Calculated properties

## threefold-coordinated Si with back bonds to one Ge, one O and one Si near the interface of HfO2/SiO2 on Si-strained Si0.75Ge0.25(001), 0.6 Å into the Si0.75Ge0.25 from interface 1, the upper (001) face of Si0.75Ge0.25 against SiO2, total charge 0, reaction: Si-F → bare Si + F in a nearby bond
r2SCAN + transition-state theory with a kT/h prefactor results
remark: one path at one site in one model; the bonds that change differ from those named; a higher saddle may be missing; more than one step, with one saddle converged; a lower spin state wasn't relaxed; not checked against measurements
common logarithm of the forward rate per second at 125 °C: -23.5
common logarithm of the forward rate per second at 400 °C: -8.4
log₁₀ of the backward reaction rate constant, s⁻¹, at 125 °C: 5.3
log₁₀ of the backward reaction rate constant, s⁻¹, at 400 °C: 8.7